When the aqueous cleavage of the Si-O bond of Si(OH)3-OSiH3 (a cluster model of SiO2) by H3PO4 (1 further explicit water, etchant at 1 mol/L, associative path) is calculated with ωB97M-V/C-PCM//B3LYP-D4 (remark: this method missed its lab check), the Gibbs energy ΔG of the post-reactive complex relative to the reactants at infinite separation (25 °C) is 34.5 kJ/mol. When the aqueous cleavage of the Si-Si bond of Si(OH)3-SiH2SiH3 (a cluster model of silicon) by HF (3 further explicit waters, etchant at 1 mol/L, associative path) is calculated with ωB97M-V/C-PCM//B3LYP-D4 (remark: this method missed its lab check), the Gibbs energy ΔG of the post-reactive complex relative to the reactants at infinite separation (25 °C) is -109.9 kJ/mol. When F⁻-mediated splitting of SiH₂(GeH₃)-GeH₃ (SiGe model cluster) at its Si–Ge bond under aqueous conditions (4 added explicit waters, c(etchant) = 1 mol/L, along the associative path) is calculated with LC-ωPBE-D3(BJ)/SMD//B3LYP-D4 (remark: this method missed its lab check), the Gibbs energy ΔG of the post-reactive complex relative to the reactants at infinite separation (25 °C) is -6.2 kJ/mol. When the F⁻-induced scission of the Zr–O bond of Zr(OH)₃-OSi(OH)₃ (a model cluster for Zr silicate) in water (extra explicit waters: 3, etchant: 1 M, path: new group binds to the metal first) is calculated with ωB97M-V/SMD//B3LYP-D4 (remark: this method missed its lab check; includes the metal's uptake of water; the metal may hold too few waters; forms with a further bridge, which can be much lower, were left out), the Gibbs energy ΔG of the post-reactive complex relative to the reactants at infinite separation (25 °C) is -40.3 kJ/mol. We ran LC-ωPBE-D3(BJ)/SMD//B3LYP-D4 on the rupture of the Si–N linkage of Si(NHSiH₃)₂(NH₂)–NHSiH₃ (a molecular model of silicon nitride) by H₃PO₄ and H₃O⁺ acting together in water (3 additional explicit water molecules, 1 M preassociated etchant, associative pathway) (remark: this method missed its lab check) and found that its Gibbs energy ΔG of the post-reactive complex relative to the reactants at infinite separation (25 °C) is -80.2 kJ/mol. When the aqueous reaction Si(NHSiH₃)(OH)₂-NHSiH₃ + F⁻ + NH₄⁺ (Si–N cleavage, silicon nitride cluster model) (3 additional explicit water molecules, 1 M preassociated etchant, associative pathway) is calculated with r2SCAN-D4/SMD//B3LYP-D4 (remark: this method missed its lab check), the Gibbs energy ΔG of the post-reactive complex relative to the reactants at infinite separation (25 °C) is -15.3 kJ/mol. We ran ωB97M-V/C-PCM//B3LYP-D4 on the aqueous-phase reaction SiF₃-SiF₃ + OH⁻ (Si–Si cleavage, Si cluster model) (3 added explicit waters, c(etchant) = 1 mol/L, along the associative path) (remark: this method missed its lab check) and found that its Gibbs energy ΔG of the post-reactive complex relative to the reactants at infinite separation (25 °C) is -223.4 kJ/mol. When the aqueous cleavage of the Si-O bond of Si(OSi(OH)3)2F-OSi(OH)3 (a cluster model of SiO2) by water (helped by H3PO4) (3 added explicit waters, c(etchant) = 1 mol/L, along the associative path) is calculated with ωB97M-V/C-PCM//B3LYP-D4 (remark: this method missed its lab check), the Gibbs energy ΔG of the post-reactive complex relative to the reactants at infinite separation (25 °C) is 35.4 kJ/mol. When Si–N scission by 2 HF(aq) in the Si(CH₃)₂(NH₂)-NHSiH₃ cluster representing SiCN (3 additional explicit water molecules, 1 M preassociated etchant, associative pathway) is calculated with ωB97M-V/C-PCM//B3LYP-D4 (remark: this method missed its lab check), the Gibbs energy ΔG of the post-reactive complex relative to the reactants at infinite separation (25 °C) is -70.6 kJ/mol. We ran ωB97M-V/C-PCM//B3LYP-D4 on H₃PO₄-induced splitting of GeCl(OH)₂-OGeH₃ (GeO₂ model cluster) at its Ge–O bond under aqueous conditions (3 added explicit waters, c(etchant) = 1 mol/L, along the associative path) (remark: this method missed its lab check) and found that its Gibbs energy ΔG of the post-reactive complex relative to the reactants at infinite separation (25 °C) is 25.6 kJ/mol. We ran ωB97M-V/SMD//B3LYP-D4 on the wet-etch step in which F⁻, with NH₄⁺ present, breaks the Si-Si bond of SiH₂-Si on an edge of a ten-atom silicon cluster terminated by H (cluster model of the (100) Si face), in aqueous solution (3 additional explicit water molecules, 1 M preassociated etchant, associative pathway) (remark: this method missed its lab check) and found that its Gibbs energy ΔG of the post-reactive complex relative to the reactants at infinite separation (25 °C) is -16.5 kJ/mol. When the In(OH)₂(H₂O)-OSn(OH)₃ cluster (model of an In-, Ga-, Zn- or Sn-based oxide such as IGZO or ITO) undergoing In-O bond cleavage by HF₂⁻ in aqueous solution (extra explicit waters: 3, etchant: 1 M, path: new group binds to the metal first) is calculated with ωB97M-V/C-PCM//B3LYP-D4 (remark: this method missed its lab check; includes the metal's uptake of water; the metal may hold too few waters; forms with a further bridge, which can be much lower, were left out), the Gibbs energy ΔG of the post-reactive complex relative to the reactants at infinite separation (25 °C) is -136.8 kJ/mol. We ran LC-ωPBE-D3(BJ)/SMD//B3LYP-D4 on the reaction of the OH⁻ ion with SiH(GeH₃)(OH)-H (a cluster model of SiGe) in water that breaks the Si-H bond (3 added explicit waters, c(etchant) = 1 mol/L, along the associative path) (remark: this method missed its lab check) and found that its Gibbs energy ΔG of the post-reactive complex relative to the reactants at infinite separation (25 °C) is -79.1 kJ/mol. When the cleavage of the Ge–Ge bond in the Ge cluster model Ge(GeH₃)(OH)₂-GeH₃ by aqueous OH⁻ (2 added explicit waters, c(etchant) = 1 mol/L, along the associative path) is calculated with LC-ωPBE-D3(BJ)/SMD//B3LYP-D4 (remark: this method missed its lab check), the Gibbs energy ΔG of the post-reactive complex relative to the reactants at infinite separation (25 °C) is -9.5 kJ/mol. When the cleavage of the Sc–O bond by aqueous OH⁻ in the Sc(OH)₂(H₂O)-OSc(OH)₂(H₂O) cluster model of Sc₂O₃ (hydrolysis in 1 M etchant with 3 extra explicit solvent waters) is calculated with PBE0-D3(BJ)/SMD//B3LYP-D4 (remark: this method missed its lab check; includes the metal's uptake of water; the metal may hold too few waters; forms with a further bridge, which can be much lower, were left out), the Gibbs energy ΔG of the post-reactive complex relative to the reactants at infinite separation (25 °C) is -44.1 kJ/mol. We ran ωB97M-V/C-PCM//B3LYP-D4 on Zr–N bond scission in ZrF₃-NH₂ (oxidized Zr nitride surface cluster) by aqueous H₂O₂ with retention of the O–O bond (extra explicit waters: 3, etchant: 1 M, path: new group binds to the metal first) (remark: this method missed its lab check; includes the metal's uptake of water; the metal may hold too few waters) and found that its Gibbs energy ΔG of the post-reactive complex relative to the reactants at infinite separation (25 °C) is -191.0 kJ/mol. We ran r2SCAN-D4/SMD//B3LYP-D4 on hydrolysis of the Si–O bond in the SiO₂ cluster model SiF₃-OSi(OH)₃ by H2O in aqueous solution (associative pathway in pure water, 6 extra explicit H2O) (remark: this method missed its lab check) and found that its Gibbs energy ΔG of the post-reactive complex relative to the reactants at infinite separation (25 °C) is -8.2 kJ/mol. We ran r2SCAN-D4/SMD//B3LYP-D4 on the aqueous cleavage of the Si-N bond of Si(NH2)2F-N(SiH3)2 (a cluster model of silicon nitride) by water (helped by NH3) (3 further explicit waters, etchant at 1 mol/L, associative path) (remark: this method missed its lab check) and found that its Gibbs energy ΔG of the post-reactive complex relative to the reactants at infinite separation (25 °C) is -49.3 kJ/mol. We ran r2SCAN-D4/SMD//B3LYP-D4 on OH⁻-mediated scission of the B–N bond in B(NH₂)₂–NHB(NH₂)₂ in water (boron nitride cluster model) (3 added explicit waters, c(etchant) = 1 mol/L, along the associative path) (remark: this method missed its lab check) and found that its Gibbs energy ΔG of the post-reactive complex relative to the reactants at infinite separation (25 °C) is -8.5 kJ/mol. When acid hydrolysis of the Si–O bond in SiF₃-OTi(OH)₃ (titanium silicate cluster model) with H₃O⁺ in aqueous solution (3 added explicit waters, c(etchant) = 1 mol/L, along the associative path) is calculated with PBE0-D3(BJ)/SMD//B3LYP-D4 (remark: this method missed its lab check; includes the metal's uptake of water; the metal may hold too few waters; forms with a further bridge, which can be much lower, were left out), the Gibbs energy ΔG of the post-reactive complex relative to the reactants at infinite separation (25 °C) is 24.7 kJ/mol. We ran PBE0-D3(BJ)/SMD//B3LYP-D4 on the aqueous cleavage of the Si-Si bond of Si(OH)3-SiH(SiH3)2 (a cluster model of silicon) by HF2⁻ (3 further explicit waters, etchant at 1 mol/L, associative path) (remark: this method missed its lab check) and found that its Gibbs energy ΔG of the post-reactive complex relative to the reactants at infinite separation (25 °C) is -79.9 kJ/mol. We ran PBE0-D3(BJ)/SMD//B3LYP-D4 on the cleavage of the W–O bond by aqueous HF₂⁻ in the WO₂(OH)-OWO₂OH cluster model of WO₃ (extra explicit waters: 3, etchant: 1 M, path: new group binds to the metal first) (remark: this method missed its lab check; includes the metal's uptake of water; the metal may hold too few waters; forms with a further bridge, which can be much lower, were left out) and found that its Gibbs energy ΔG of the post-reactive complex relative to the reactants at infinite separation (25 °C) is -56.3 kJ/mol. When the cleavage of the V–O bond by aqueous OH⁻ in the VO(OH)₂-OVO(OH)₂ cluster model of V₂O₅ (hydrolysis in 1 M etchant with 3 extra explicit solvent waters) is calculated with r2SCAN-D4/SMD//B3LYP-D4 (remark: this method missed its lab check; includes the metal's uptake of water; the metal may hold too few waters; forms with a further bridge, which can be much lower, were left out), the Gibbs energy ΔG of the post-reactive complex relative to the reactants at infinite separation (25 °C) is -55.2 kJ/mol. We ran PBE0-D3(BJ)/SMD//B3LYP-D4 on the aqueous cleavage of the Si-O bond of Si(OH)3-OSO2OH (a cluster model of SiO2 in sulfuric acid) by HO2⁻ (keeping its O-O bond) (3 added explicit waters, c(etchant) = 1 mol/L, along the associative path) (remark: this method missed its lab check) and found that its Gibbs energy ΔG of the post-reactive complex relative to the reactants at infinite separation (25 °C) is -125.6 kJ/mol. When the aqueous-phase hydrolysis of the Si-O linkage by H₃O⁺ in the Si(CH₃)₃-OH cluster representing a low-κ organosilicate dielectric (3 extra explicit H2O, [etchant] = 1 M, direct route, no adduct) is calculated with ωB97M-V/C-PCM//B3LYP-D4 (remark: this method missed its lab check; a structure keeps a stray imaginary mode; probably too high, as the hydronium must stay beside the bond), the Gibbs energy ΔG of the post-reactive complex relative to the reactants at infinite separation (25 °C) is 26.6 kJ/mol. We ran ωB97M-V/SMD//B3LYP-D4 on attack by H₂O₂, with retention of its O–O bond, that ruptures the Ge–O bond of a Ge(OGeH₃)(OH)₂-OGeH₃ cluster representing GeO₂ in aqueous medium (3 added explicit waters, c(etchant) = 1 mol/L, along the associative path) (remark: this method missed its lab check) and found that its Gibbs energy ΔG of the post-reactive complex relative to the reactants at infinite separation (25 °C) is 34.7 kJ/mol. We ran PBE0-D3(BJ)/SMD//B3LYP-D4 on the aqueous cleavage of the Si-O bond of SiF3-OSi(OH)3 (a cluster model of SiO2) by H3PO4 (1 further explicit water, etchant at 1 mol/L, associative path) (remark: this method missed its lab check) and found that its Gibbs energy ΔG of the post-reactive complex relative to the reactants at infinite separation (25 °C) is 25.9 kJ/mol. When hydrolysis of the Si–O bond in the SiO₂ cluster model Si(OH)₂F-OSi(OH)₃ by H2O in aqueous solution (associative pathway in pure water, 2 extra explicit H2O) is calculated with r2SCAN-D4/SMD//B3LYP-D4 (remark: this method missed its lab check), the Gibbs energy ΔG of the post-reactive complex relative to the reactants at infinite separation (25 °C) is 10.3 kJ/mol. We ran ωB97M-V/SMD//B3LYP-D4 on Ge–Ge bond scission in GeH₂(OH)-GeH₃ (Ge cluster model) by aqueous OH⁻ in the presence of N(CH₃)₄⁺ (3 additional explicit water molecules, 1 M preassociated etchant, associative pathway) (remark: this method missed its lab check) and found that its Gibbs energy ΔG of the post-reactive complex relative to the reactants at infinite separation (25 °C) is 6.2 kJ/mol. When the aqueous reaction in which water splits the P-O bond of PO(OH)₂-OSi(OH)₃ (a molecular model of phosphosilicate glass) (associative pathway in pure water, 3 extra explicit H2O) is calculated with r2SCAN-D4/SMD//B3LYP-D4 (remark: this method missed its lab check), the Gibbs energy ΔG of the post-reactive complex relative to the reactants at infinite separation (25 °C) is -23.9 kJ/mol. We ran ωB97M-V/C-PCM//B3LYP-D4 on the aqueous cleavage of the Si-O bond of Si(CH=CH2)(OH)2-OSiH3 (a cluster model of a low-k film or a silane's monolayer) by water (helped by H3PO4) (3 added explicit waters, c(etchant) = 1 mol/L, along the associative path) (remark: this method missed its lab check) and found that its Gibbs energy ΔG of the post-reactive complex relative to the reactants at infinite separation (25 °C) is 30.8 kJ/mol. When the aqueous cleavage of the Sn-O bond of Sn(OH)3-OSi(OH)3 (a cluster model of a silicate of Sn) by water (3 further explicit waters, in pure water, hydrolysis) is calculated with ωB97M-V/C-PCM//B3LYP-D4 (remark: this method missed its lab check; includes the metal's uptake of water; the metal may hold too few waters; forms with a further bridge, which can be much lower, were left out), the Gibbs energy ΔG of the post-reactive complex relative to the reactants at infinite separation (25 °C) is -30.1 kJ/mol.